DFT results

1. PtSeTe in C2/m, neutral H interstitial, 36-atom cell: TM density of states within about 0.4 eV of the Fermi level 0.344 states/eV per atom
2. K₃OBr in P4/mbm, (101) facet, 10.6 Å thick: r²SCAN theoretical smallest direct gap 0.828 eV
3. Zr5AlSn3 in P63/mcm, B substituting for Al, 1 in 4: r²SCAN substitution energy -0.34 eV
4. Pd₈Co in I4/mmm, Va_Pd⁰ defect (next to 1 Co and 11 Pd), 27 atoms per supercell: GGA-PBEsol (remark: doubtful) net spin moment of the cell 12.92 μB
5. Ba3Au2Zn2P4 in P-3m1, neutral Au vacancy, 33-atom cell, from the pure elements: r2SCAN+SOC (remark: doubtful: it includes the strain energy of another functional's geometry) formation energy 0.84 eV
6. BiInSb2Te6, As substituting for Te (next to 1 In and 2 Sb) in a sheet, 1 in 12: HLE17 (remark: doubtful) net spin moment of the cell 1 μB
7. PtRhW in Imm2: vdW-DF3-opt1 (remark: doubtful: it includes the strain energy of another functional's geometry) formation energy -0.33 eV per atom
8. Al2PbBr6 in R3: MACE-MPA-0+D3(BJ) (machine-learned potential) highest zone-centre vibration of the computed cell 480.8 cm⁻¹
9. Sc4CP2 in Pbam: r2SCAN+D3(BJ) formation energy -1.29 eV per atom
10. RuW₃ in Pm3̄n, Zr_W defect, 1 out of 24: MS0 density of states within about 0.4 eV of the Fermi level 0.918 states/eV per atom
11. IrRuCaSi₂ in I4̄m2, (100) facet, 6.2 Å thick: HSE12s theoretical band gap 0.00 eV
12. ZnSn₂O₃ in Pmn2₁: r2SCAN+D3(BJ) theoretical smallest direct gap 1.536 eV